Simulation summary

MgPd4Si3Sr2 (#115), Mg_Si^{0} center (5-fold site), supercell of 40 atoms | HSE | density of states within about 0.4 eV of the Fermi level 0.400 states/eV per atom